First-principles data

compound; space group; system; functional; remark; result
SnGeSi2O8; Pm; -0.75% biaxial strain in the (001) plane; r2SCAN+D3(BJ)-ATM; -; "harmonic mean of the directional hole effective masses 1.421 m0; E(ε) − E(0) 1.364 meV/atom; mean in-plane stress (negative in compression) -3.181 GPa"
h-boron nitride; -; ε = +2% along [1-100], all other strain components zero; GFN1-xTB (tight binding); doubtful; harmonic mean of the directional hole effective masses 1.277 m0
LiNbO3-type zinc metagermanate; -; -; DFT (LDA); -; electron band mass 0.24 m0
GeSiC2; P-6m2; +1% uniaxial strain along [0001], other dimensions held; HSE06@PBE; -; calculated bandgap energy 2.14 eV
cubic BaCl2; Fm-3m; +1% uniaxial strain along [001]; DFT (LDA); without LO-TO splitting; top zone-centre optical mode 175 cm-1
Na2ZnFeF7; Ima2; -; DFT-r2SCAN; -; magnetic moment 0.00 Bohr magnetons per atom
BaInAs; P63/mmc; -; DFT-PBEsol; -; heat of formation -0.61 eV per atom
GeSi2N4; Pm; -; HSE06@PBE; -; calculated bandgap energy 5.37 eV
CoZnO2; P3m1; -; PET-OMat-S (machine-learned potential); -; softest optical mode frequency at q = 0 (negative if unstable) 44.96 cm-1
WPI; -; 2D sheet; DFT-PBE; -; "cell length a 3.443 angstrom; average distance from each atom to its closest neighbor 2.574 angstrom; thickness d from the bottommost to the topmost atom 3.465 angstrom; shortest center-to-vertex distance in the W coordination polyhedron 2.423 angstrom; longest W–neighbour distance in the first coordination sphere 2.423 angstrom"
Hg2AsCl; R3m; -; DFT-PBE; -; heat of formation -0.21 eV per atom
Fe5Mo3; Im-3m; -; EAM (force field); -; "VRH shear modulus G 89.26 GPa; E_VRH 233.4 GPa; c11 289.9 GPa; c12 158.7 GPa; c44 109.7 GPa"